LiMg(SO$_4$)F (space group P$\bar{1}$) by r2SCAN => volume 10.9 Å³/atom
Fe4Ni5Ge3 (space group I-4m2) by r2SCAN => magnetic moment 1.06 μB/atom
FeF$_3$·2H$_2$O (space group C2/m) by HSE06+D3 => largest atomic moment 4.10 μB, magnetisation 0.00 T
C$_3$PN$_3$ (space group R3m) by r2SCAN+D4 => formation energy 0.65 eV/atom
Gd$_2$Ir$_3$Ga (space group R$\bar{3}$m) by PBEsol with Hubbard-I f levels => theoretical gap in the Hubbard-I limit, where it is zero or a 4f level sets it 0.0 eV
C$_3$N$_4$ (tricarbon tetranitride) (space group I$\bar{4}$2m) by PBE => formation energy 0.63 eV/atom
Mo$_3$O$_8$Cl$_2$ (space group P1) by r2SCAN+rVV10 => density 3.87 g/cm³, energy above competing phases 34 meV/atom, cohesive energy 5.23 eV/atom
Sc$_2$MgNi$_2$ (space group P4/mbm) by PBE => magnetic moment 0.00 μB/atom